First-principles data

We ran r²SCAN+rVV10 on the orthorhombic VO5As(101) surface (No. 62) and found that its surface energy is 0.7 J/m².
We ran DFT-r2SCAN on the orthorhombic Co4YB2C(111) surface (No. 65) and found that its surface energy is 1.9 J/m².
When the hexagonal V17LuB36(10-13) surface (No. 191) is calculated with DFT-r2SCAN, the surface energy is 2.7 J/m².
When the orthorhombic PtSr2O3(101) surface (No. 44) is calculated with r²SCAN+rVV10 (remark: may be polar), the surface energy is 1.1 J/m².
We ran DFT-r2SCAN on the (0001) surface of InGaTeO6 (P321) and found that its surface energy is 1.6 J/m².
When the (0001) surface of hexagonal Co2Ge (P63/mmc) is calculated with DFT-r2SCAN, the surface energy is 1.1 J/m².
We ran DFT-r2SCAN on the (001) surface of Mg4Co7Ge (Amm2) and found that its surface energy is 1.4 J/m².
We ran DFT-r2SCAN on the (101) surface of Al2CS (I-42d) (remark: may be polar) and found that its surface energy is 1.8 J/m².
When the orthorhombic GaNbSi(113) surface (No. 43) is calculated with DFT-r2SCAN, the surface energy is 1.9 J/m².
When the monoclinic Ta2IrAlO8(010) surface (No. 3) is calculated with DFT-r2SCAN, the surface energy is 1.5 J/m².
When the monoclinic Be4ZnSe5(101) surface (No. 4) is calculated with r²SCAN+rVV10, the surface energy is 0.7 J/m².
When the D022 Pd3Ta(111) surface is calculated with DFT-r2SCAN, the surface energy is 2.2 J/m².
We ran DFT-r2SCAN on the trigonal GaV3Si5(11-21) surface (No. 152) and found that its surface energy is 2.2 J/m².
When the (102) surface of CaMgTe2 (I-42d) is calculated with r²SCAN+rVV10, the surface energy is 0.3 J/m².
We ran DFT-r2SCAN on the triclinic IrTi8Al15O40(1-20) surface (No. 1) and found that its surface energy is 1.2 J/m².
We ran DFT-r2SCAN on the (21-31) surface of Y2Pd6B (R-3m) and found that its surface energy is 1.5 J/m².